When Cs3CoO3F (P2_1/m) is calculated with r2SCAN+rVV10, the formation energy is -1.84 eV atom⁻¹.
When Ca3Mg3Sb4 (R3m) is calculated with r2SCAN, the formation energy is -0.92 eV atom⁻¹.
When V2O3F (Imma) is calculated with r2SCAN+U, the mass density is 4.45 g cm⁻³ and the decomposition energy ΔE_d (compound minus competing phases) is -2 meV/atom. Experiment gives V2O3F (rutile, P42/mnm) a density of 4.57 g/cm³ (X-ray density, X-ray cell).
When Li7V2O4F7 (C2) is calculated with r2SCAN+U, the formation energy is -2.88 eV atom⁻¹.
We ran r2SCAN+U on LiFeTiO4 (P4_122) and found that its max. atomic moment is 3.80 μB, its saturation magnetization is 0.00 T and its ferromagnetic stabilization energy relative to the lowest competing magnetic order is -17 meV per magnetic atom. As measured, LiFeTiO4 (spinel, Fd-3m) has a saturation moment per atom of 0.02 μB (quenched from 1000 °C).
When α-BaZn2As2 (Pnma) is calculated with r2SCAN+D3, the formation energy is -0.84 eV atom⁻¹.
When Cs2PdCl4 (I4/mmm) is calculated with HSEsol, the formation energy is -1.60 eV atom⁻¹.
When MoF4 (Fddd) is calculated with r2SCAN+rVV10, the G-modulus is 51 GPa and the modulus of elasticity is 131 GPa.